First-principles data

niobium disilicide [P6$_{2}$22, hexagonal], P bound to the Si vacancy by RPBE on rescaled r2SCAN geometries (remark: not checked against measurements) → log10 of the vacancies per host atom needed to trap half of the P (100 °C) -73.6, log10 of the vacancies per host atom needed to trap half of the P (400 °C) -41.2, log10 of the vacancies per host atom needed to trap half of the P (800 °C) -26.1